ferroelectric Pca21-phase HfO2 with uncompensated V_O (1.56% of O sites) ((111) film at +2% biaxial strain, Hf32O63 cell, uniform polarization reversal through the tetragonal structure) was studied in DFT-PBEsol (remark: not checked against measurements), where its switching barrier equals 61.8 meV per formula unit, its energy of the reversed state relative to the start, with the dopants left in place equals 2.0 meV per formula unit and its spontaneous polarization (half the charge switched along c) equals 50.0 μC/cm².

An O atom (neighbours Ga at 1.78 Å (which has 4 O), Zn at 1.91 Å (4 O), Zn at 2.03 Å (3 O); 2.67 Å from the defect) at an O vacancy holding one H (charge -1; as H on metal; the missing O was bonded to 1 In, 1 Ga and 2 Zn; nearest metals Zn at 1.8 Å, In at 2.0 Å, Ga at 2.2 Å, Zn at 2.3 Å and In at 3.4 Å) in a-InGaZnO4 model prepared by cooling at 270 K/ps was studied in DFT-r2SCAN (remark: not checked against measurements; a learned potential made the glass; it may ionize in a larger cell; metals trap two of the electrons, and in HSE06 such forms are almost never as stable as charge +1; includes a lasting rearrangement of the glass; without the cell's charged background, about 0.2 eV higher per unit of positive charge; with the core hole its sign may differ), where its initial-state O 1s binding-energy shift (relative to its element's mean in the defect-free film) equals -0.42 eV and its initial-state O 1s binding-energy shift (relative to the same atom without the defect) equals -0.89 eV.

Within ωB97M-V//ωB97X-D3(BJ), gaseous In(CH2Ph)Cl2 (name: (benzyl)dichloroindium) is found to have a change in the cation's energy on relaxing from the neutral's geometry of -0.44 eV and a change in the anion's energy on relaxing from the neutral's geometry of -1.37 eV.

Within r2SCAN+rVV10, Ag single atom on defective free-standing 1H-MoS2 monolayer with a seven-atom vacancy (1 Mo + its 6 S neighbours) (where the atom settles on the sheet) is found to have a Bader charge of Ag of -0.27 e, a Hirshfeld moment of Ag of 0.17 μB, a net spin moment of 5 μB and a shortest Ag-Mo distance of 3.02 Å.

Within HSE06-D3(BJ)//r2SCAN+rVV10, the etch step (*Si)SiHCl2 + HF(g) + H2O(g) → *SiH + H2O(g) + SiHCl2F(g) (HF breaking the last Si-Si back bond, with H2O as the proton's relay) on Si(111) with a single hydrogen atom chemisorbed on each first-layer silicon atom (in-plane cell area of 1.15 nm²) (remark: its k-points omit Γ, so the gap may be too wide) is found to have a calculated gap of the thin slab with its surface states (before the step) of 1.85 eV, a highest occupied level of the slab (before the step, relative to vacuum) of -5.60 eV, a lowest unoccupied level of the slab (before the step, relative to vacuum) of -3.74 eV, a calculated gap of the thin slab with its surface states (at the transition state) of 1.86 eV, a calculated gap of the thin slab with its surface states (after the step, with any gaseous product gone) of 1.85 eV and a highest occupied level of the slab (after the step, with any gaseous product gone, relative to vacuum) of -5.29 eV.

a pair of neutral Na and Y atoms in vacuum (state: lowest found, energy reference: free atoms) was studied in scalar-relativistic CCSD(T) (remark: not checked against measurements), where its interaction energy (0.3 Å apart) equals 3339.9 eV, its interaction energy (0.35 Å apart) equals 2277.8 eV, its interaction energy (0.4 Å apart) equals 1619.6 eV, its interaction energy (0.45 Å apart) equals 1193.0 eV, its interaction energy (0.5 Å apart) equals 898.1 eV and its interaction energy (0.6 Å apart) equals 513.5 eV.

[FeCl2(H2O)4]⁺ + Cl⁻ ⇌ [FeCl3(H2O)3] + H2O in water was studied in r2SCAN-D4/SMD//B3LYP-D4 with 12 explicit outer waters (remark: the same calculation in ωB97M-V/SMD missed its lab check; the method's mean absolute error on like measurements is 1.9 log units), where its log10 of the binding constant at 25 °C equals 1.9.

Within PBEsol on r2SCAN+rVV10 geometries, a shorted capacitor of polar (Pca21) Hf0.5Zr0.5O2 (001) between Al(111) electrodes (8 cation planes thick, ordered alloy, fcc Al strained to fit the film, abrupt single-domain model, polarization counted from cubic fluorite) (remark: the same calculation in HSE06 missed its lab check; the electrode is strained by up to 6.9%) is found to have an electron barrier (interface that the polarization points away from) of 1.24 eV, an electron barrier (interface that the polarization points toward) of 1.26 eV, a hole barrier (interface that the polarization points away from) of 2.77 eV and a hole barrier (interface that the polarization points toward) of 2.76 eV.

Within DFT-HSE06, the Mg-O pair (Mg_Si–O_N) in beta-trisilicon tetranitride (charge +1, spin 1, on the N site with 3 Si at a mean 1.74 Å, about C1 symmetry, nucleus: Mg with 3 N at 1.90 to 2.01 Å and 1 O at 1.94 Å, part of the defect, 1.97 Å from the atom with the most spin) (remark: the isotropic part lacks core polarization) is found to have an isotropic ²⁵Mg hyperfine coupling a of 3.26 MHz and an axial ²⁵Mg hyperfine coupling b (A∥ = a + 2b) of -0.07 MHz.

An O monovacancy (V_O) in monoclinic hafnium(IV) oxide (space group P21/c) (charge -1, spin 1/2, on the O site with 4 Hf at a mean 2.20 Å, about C1 symmetry, nucleus: Hf with 7 O at 2.04 to 2.26 Å, 5.75 Å from the atom with the most spin) was studied in DFT-HSE06 (remark: hardly checked against measurements for such a metal; the orbital term is left out, and may be large; the isotropic part lacks core polarization), where its principal ¹⁷⁷Hf hyperfine value (smallest in size) equals 18.7 MHz, its principal ¹⁷⁷Hf hyperfine value (middle in size) equals 20.0 MHz and its principal ¹⁷⁷Hf hyperfine value (largest in size) equals 20.3 MHz.

Within DFT (LDA), m-Hf0.5Zr0.5O2 (space group P21/c) with uncompensated oxygen vacancies at 4.69% of oxygen sites (stress-free, Hf16Zr16O61 SQS supercell, one configuration) (remark: not checked against measurements) is found to have a shortest edge of the pseudocubic cell of 5.052 Å, a middle edge of the pseudocubic cell of 5.171 Å and a longest edge of the pseudocubic cell of 5.181 Å.

The reaction Si-N + HCl → Si-Cl + H-N of one molecule with one Si-N bond in hydrogenated a-SiCN containing 39 atom % H (Si36N22C28H54 supercell) (minimum from a search over such bonds) was studied in r2SCAN+rVV10 (remark: this method missed its lab check on reaction energies; the glass is a bond-switching model), where its reaction energy (from the free gas and the empty glass, negative if favourable) equals -1.70 eV.

Cu in place of one Si atom 4.1 Å below the Si-terminated NbSi2(10-12) surface was studied in BEEF-vdW on rescaled rev-vdW-DF2 geometries (remark: the same calculation in rev-vdW-DF2 missed its lab check on pure metals), where its substitution energy (Cu taken from solid Cu, Si returned to solid Si) equals 1.55 eV.

Within a collision-limit estimate on CCSD(T)//PBE0-D3(BJ), the gas-phase reaction AlCl(NMe2)2 → Al(NMe2)2 + Cl (remark: not checked against measurements) is found to have a log10 of an upper bound on the high-pressure rate constant in s⁻¹ (200 °C) of -38.7, a log10 of an upper bound on the high-pressure rate constant in s⁻¹ (300 °C) of -28.9 and a log10 of an upper bound on the high-pressure rate constant in s⁻¹ (400 °C) of -22.1.

Within HSE06 on r2SCAN geometries, an O atom (neighbours Zn at 1.95 Å (which has 4 O), Zn at 1.96 Å (4 O), Zn at 1.96 Å (3 O), Zn at 2.08 Å (4 O); 2.51 Å from the defect) at interstitial H (charge 0; as H on metal; nearest metals Zn at 1.7 Å, Zn at 1.7 Å, Zn at 2.4 Å, Zn at 2.7 Å and Zn at 2.8 Å) in amorphous indium zinc oxide with an atomic In:Zn ratio of 1:5 (remark: a learned potential made the glass; this form is never the stable one in HSE06) is found to have an isotropic ¹⁷O hyperfine coupling of -19.1 MHz, a principal ¹⁷O hyperfine value (smallest in size) of -5.2 MHz, a principal ¹⁷O hyperfine value (middle in size) of -5.5 MHz and a principal ¹⁷O hyperfine value (largest in size) of -46.6 MHz.

the surface dissociation step CH2NH2* + * → CH2NH* + H* on Co/Si-terminated CoSi(100) was studied in r2SCAN+rVV10//rev-vdW-DF2 (remark: the same calculation in rev-vdW-DF2 missed its lab check; the slab's lower magnetic state isn't used), where its activation barrier from the adsorbed reactant equals 1.44 eV.

Within HSE06//r2SCAN+rVV10, the removal of one surface atom as ZnF2(g) on reconstructed, F-bearing fluorinated wurtzite ZnO(10-10) surface with 0.7 HF/nm² adsorbed (cell area 1.34 nm²) (remark: not checked against measurements; a rebuilt layer, which a real surface needn't reach; an upper bound) is found to have a removal energy (at the easiest site found, with any ligands taken from the surface) of 2.84 eV.

InP (space group F-43m) doped with Cd to 1.2×10²¹ cm⁻³ (6.25% substitution of In) (periodic doping, neutral charge state, lattice vectors held at pristine r2SCAN+rVV10 values, SOC off) was studied in TASK on r2SCAN geometries (remark: not checked against measurements), where its Fermi level below the valence band edge (undoped host with as many holes in jellium) equals 0.283 eV.

Pd grain boundary diffusion along the Σ9 (221)[1-10] symmetric tilt boundary in fcc Au was studied in RPBE (remark: the same calculation in r2SCAN missed its lab check), where its migration barrier of the pair of substitutional Pd and a vacancy on Au sites (along [1-10]) equals 0.74 eV and its migration barrier of the pair of substitutional Pd and a vacancy on Au sites (along [11-4]) equals 0.74 eV.

gaseous VI2 (name: vanadium diiodide) was studied in ωB97M-V//ωB97X-D3(BJ) (remark: not checked against measurements; spin-contaminated), where its vertical ionization energy equals 9.14 eV.

Within scalar-relativistic r2SCAN, a pair of neutral Br and Sb atoms in vacuum (lowest state found, E_int/Vnn, with Vnn the nuclear repulsion energy) (remark: not checked against measurements) is found to have a screening function (0.7 Å apart) of 0.0243, a screening function (0.8 Å apart) of 0.0169, a screening function (0.9 Å apart) of 0.0117, a screening function (1 Å apart) of 0.00824, a screening function (1.1 Å apart) of 0.00593 and a screening function (1.2 Å apart) of 0.00431.

An Al atom (bonded to 4 N at 1.90 to 1.91 Å; 3.4 Å from the defect's centre; 1.0 Å into the Al0.25Ga0.75N from the interface at the N face (000-1) of GaN) at interstitial H (charge +1; 0.2 Å into the GaN from the interface at the N face (000-1) of GaN) in a stack of fully strained Al0.25Ga0.75N on (0001) GaN was studied in DFT-HSE06 (remark: one small model of the interface; the alloy is an ordered stand-in), where its intrinsic-atomic-orbital (IAO) charge of Al (ground state) equals 1.09 e.

a 5-layer stack of BN in Ab Bc Ab Bc Cb stacking (atomic planes listed from the bottom, A/B/C for anions and a/b/c for cations) was studied in HSE06 on r2SCAN+rVV10 geometries (remark: not checked against measurements), where its conduction band minimum relative to the vacuum above (at M) equals -0.964 eV, its share of the conduction band minimum on layer 1 from the bottom equals 0.00 %, its share of the conduction band minimum on layer 2 from the bottom equals 8 %, its share of the conduction band minimum on layer 3 from the bottom equals 23 %, its share of the conduction band minimum on layer 4 from the bottom equals 42 % and its share of the conduction band minimum on layer 5 from the bottom equals 26 %.

the N_O defect in a-In-Ga-Zn-O with a cation ratio of In:Ga:Zn = 1:4:1 (at an O site with original bond lengths of 1.82 and 1.83 Å (Ga–O) and 2.02 Å (Zn–O)) was studied in DFT-r2SCAN (remark: a learned potential made the glass; not checked against measurements, and a related check on crystals missed; one site in one model; in a larger cell the conduction band may take its electrons), where its reaction energy of filling the O vacancy (negative if favourable) (from ½N2, charge 0 when empty and -1 when filled, Fermi level at the conduction band minimum) equals 0.09 eV and its reaction energy of filling the O vacancy (negative if favourable) (from ½N2, charge +2 when empty and -1 when filled, Fermi level at the conduction band minimum) equals -1.16 eV.